Compound & Symmetry & Functional & Result \\
\hline
PtSe2 (platinum diselenide) & R-3m, rhombohedral & r2SCAN+rVV10 & magnetic moment per atom 0.00 μB per atom \\
Zr5Pb3O & P63/mcm, hexagonal & DFT (r2SCAN) & mass density 9.83 g/cm3; energy above the convex hull of competing phases 39 meV atom⁻¹; cohesive energy 5.31 eV atom⁻¹; DOS at the Fermi level 0.60 per eV per atom \\